Simulation summary

Q: What does DFT-PBEsol give for a C interstitial complexed with a Sc vacancy in cubic ScAl₂ (Fd-3m, no. 227) (remark: not checked against measurements; a host atom left its site as it relaxed; only metastable, as the same atoms are lower as a pair)?
A: The E_f − E_f,min for C sites, Al-rich limit bounded by zero native defect formation energy is 1.17 eV, the E_f − E_f,min for C sites, Sc-rich limit bounded by zero native defect formation energy is 3.07 eV and the formation energy above that of the most favorable C site, for chemical potentials at the middle of their allowed range is 2.12 eV.

Task: estimate the DFT-PBEsol result for C at a vacancy of Cu near Cu on Al's site in trigonal Al₃Cu₂ (P-3m1, no. 164) (replacing one 2d Al atom) (remark: not checked against measurements; a lower pair with a displaced host atom isn't counted; may depend on the cell's size).
Answer: E_f − E_f,min for C sites, Cu-rich limit bounded by zero native defect formation energy 0.00 eV, E_f − E_f,min for C sites, Al-rich limit bounded by zero native defect formation energy 0.65 eV and formation energy above that of the most favorable C site, for chemical potentials at the middle of their allowed range 0.32 eV